Computed values

According to LDA, neutral interstitial B (Bᵢ) in trigonal Sb₃Te₂S in P3̄m1 (cell size N_atoms = 48) has a theoretical gap between filled and empty levels of 0.000 eV.
According to r2SCAN+D3(BJ)-ATM, tetragonal ordered HgS₀.₅Te₀.₅ in I4̄2d has a theoretical gap between filled and empty levels of 0.017 eV.
According to HISS, O-site N (N_O) (6-fold site) in A-gadolinium sesquioxide (1 out of 18) has a theoretical gap between filled and empty levels of 3.149 eV, a net spin moment of the cell of 85 μB and a largest spin moment on one atom of 6.920 μB.
At the BLYP+D3 level, monoclinic ordered In₀.₃₇₅Ga₀.₅Al₀.₁₂₅Sb in Pm shows a theoretical gap between filled and empty levels of 0.023 eV.
According to revPBE0, a neutral O-site vacancy (V_O) (site 4 of 4) in orthorhombic La₃CuO₆ in Cmc2₁ (cell size N_atoms = 40) has a theoretical gap between filled and empty levels of 2.720 eV, a net spin moment of the cell of 6 μB and a largest spin moment on one atom of 0.955 μB.
According to HSE06, a neutral Se-on-Ge antisite (site 7 of 7) in SnGe7SeTe7 in P1 (32-atom cell) has a theoretical gap between filled and empty levels of 0.000 eV.
At the PBE0 level, Zr substituting for La in LiLa2FeO6 in R-3 (1 in 8) (remark: not the ground state) shows a theoretical gap between filled and empty levels of 3.108 eV, a net spin moment of the cell of 11 μB and a largest spin moment on one atom of 2.698 μB.
According to r2SCAN, a neutral single vacancy (V_Si) (site 2 of 3) in monoclinic elemental silicon (Si) in C2/m (cell size N_atoms = 54) (remark: doubtful: the moment doesn't fit the electron count, so bands are partly filled on this k-mesh) has a theoretical gap between filled and empty levels of 0.000 eV.
At the PBEsol level, monoclinic Ba₃Zn₂P₄ in C2/m shows a theoretical gap between filled and empty levels of 0.000 eV.
At the PBEsol level, O-site Cl (Cl_O) (next to 1 Ta) in monoclinic Ta₂VO₆ in C2/m (1 out of 24) shows a theoretical gap between filled and empty levels of 0.054 eV.
At the r2SCAN level, a neutral Te-site vacancy (V_Te) (3-fold site) in trigonal TeAs₂ in P3̄m1 (cell size N_atoms = 63) shows a theoretical gap between filled and empty levels of 0.000 eV.
At the PBEsol level, Pd-site Cr (Cr_Pd) in pyrite-type palladium dinitride (1 out of 16) (remark: doubtful: the moment doesn't fit the electron count, so bands are partly filled on this k-mesh) shows a theoretical gap between filled and empty levels of 0.000 eV.